First-principles data

KW2N3 in P-6m2 by r2SCAN, with faces that a learned potential relaxed and DFT didn't → formation energy of a 5 nm particle, from slabs that a learned potential relaxed and DFT didn't -0.409 eV per atom
KTb3Cu8Si8 in P4/mmm, No. 123 by r2SCAN, with faces that a learned potential relaxed and DFT didn't → formation energy of a 5 nm particle, from slabs that a learned potential relaxed and DFT didn't -0.283 eV per atom
Y2Cu2O5 in Pna21 by r2SCAN+U, with faces that a learned potential relaxed and DFT didn't → formation energy of a 5 nm particle, from slabs that a learned potential relaxed and DFT didn't -2.410 eV per atom
LTO La2NiO4 by r2SCAN+U, with faces that a learned potential relaxed and DFT didn't → formation energy of a 5 nm particle, from slabs that a learned potential relaxed and DFT didn't -2.896 eV per atom